Computed values

compound	space group	method	volume [Å³ per atom]
HfTaVC2	C2, monoclinic	HSE06	12.9